{"formula": "Si(100)-p(2×2) + 10.2 S/nm², adsorbed on the bare buckled-dimer surface", "case": "removal of one surface atom as Si(g), cell area 1.18 nm²", "xc": "rev-vdW-DF2//r2SCAN+rVV10", "remark": "not checked against measurements; a rebuilt layer, which a real surface needn't reach; an upper bound", "removal energy at the easiest site found, with any ligands taken from the surface [eV]": 5.79}
{"formula": "rearranged form of bare C54-TiSi2(001), after adsorbing 7.7 O per nm²", "case": "removal of one surface atom as Ti(g), 1.57 nm² cell", "xc": "rev-vdW-DF2//r2SCAN+rVV10", "remark": "not checked against measurements; a rebuilt layer, which a real surface needn't reach; an upper bound", "removal energy at the easiest site found, with any ligands taken from the surface [eV]": 7.28}
{"formula": "clean In0.5Ga0.5As(110)", "case": "removal of one surface atom as In(g), cell area 1.46 nm²", "xc": "RPBE//r2SCAN+rVV10", "remark": "not checked against measurements; an upper bound; the alloy is an ordered stand-in", "removal energy at the easiest site found, with any ligands taken from the surface [eV]": 3.35}
{"formula": "initially clean GaAs(110) after adsorption of 17.7 H atoms per nm²", "case": "removal of one surface atom as GaH2(g), cell area 1.35 nm²", "xc": "r2SCAN+rVV10", "remark": "not checked against measurements; a rebuilt layer, which a real surface needn't reach; an upper bound", "removal energy at the easiest site found, with any ligands taken from the surface [eV]": 4.00}
{"formula": "initially bare Ge(100), with buckled dimers (p(2×2)), after adsorbing 6.3 I per nm²", "case": "removal of one surface atom as GeI4(g), 1.28 nm² cell", "xc": "rev-vdW-DF2//r2SCAN+rVV10", "remark": "not checked against measurements; an upper bound", "removal energy at the easiest site found, with any ligands taken from the surface [eV]": 3.81}
{"formula": "GaN(0001) slab with F at three per four uppermost Ga atoms, after 1.9 N per nm² were each swapped for 3 F", "case": "removal of one surface atom as GaF3(g), cell area 1.05 nm²", "xc": "RPBE//r2SCAN+rVV10", "remark": "not checked against measurements; an upper bound; the polar slab has an unscreened field", "removal energy at the easiest site found, with any ligands taken from the surface [eV]": 2.50}
{"formula": "rearranged form of hydroxylated tetragonal SrTiO3(001), SrO-ended, with OH that bridge two Sr and lattice OH, after adsorbing 3.3 HF per nm²", "case": "removal of one surface atom as SrF2(g), 1.21 nm² cell", "xc": "rev-vdW-DF2//r2SCAN+rVV10", "remark": "not checked against measurements; an upper bound", "removal energy at the easiest site found, with any ligands taken from the surface [eV]": 4.17}
{"formula": "clean (110) surface of InP following HCl adsorption to a coverage of 8.2 molecules/nm²", "case": "removal of one surface atom as PCl3(g), cell area 1.47 nm²", "xc": "HSE06//r2SCAN+rVV10", "remark": "not checked against measurements; a rebuilt layer, which a real surface needn't reach; an upper bound", "removal energy at the easiest site found, with any ligands taken from the surface [eV]": 4.13}
{"formula": "pristine rutile GeO2(110) after adsorption of 8.4 HF/nm²", "case": "removal of one surface atom as H2O(g), cell area 1.07 nm²", "xc": "RPBE//r2SCAN+rVV10", "remark": "not checked against measurements; an upper bound; sensitive to the slab's thickness", "removal energy at the easiest site found, with any ligands taken from the surface [eV]": 0.40}
{"formula": "initially bare diamond(100), with symmetric dimers (2×1), after adsorbing 1.0 HCl per nm²", "case": "removal of one surface atom as CCl(g), cell area 1.01 nm²", "xc": "RPBE//r2SCAN+rVV10", "remark": "not checked against measurements; an upper bound; its electronic state is in doubt; r2SCAN+rVV10's magnetism here may be an artefact", "removal energy at the easiest site found, with any ligands taken from the surface [eV]": 7.72}
{"formula": "initially bare rutile TiO2(110), after adsorbing 3.5 HBr per nm²", "case": "removal of one surface atom as H2O(g), 1.15 nm² cell", "xc": "RPBE//r2SCAN+rVV10", "remark": "not checked against measurements; a rebuilt layer, which a real surface needn't reach; an upper bound; sensitive to the slab's thickness", "removal energy at the easiest site found, with any ligands taken from the surface [eV]": 0.60}
{"formula": "initially bare ZrO2(-111) (monoclinic phase) + 10.5 HBr/nm² adsorbed", "case": "removal of one surface atom as H2O(g), cell area 1.33 nm²", "xc": "RPBE//r2SCAN+rVV10", "remark": "not checked against measurements; a rebuilt layer, which a real surface needn't reach; an upper bound", "removal energy at the easiest site found, with any ligands taken from the surface [eV]": -0.35}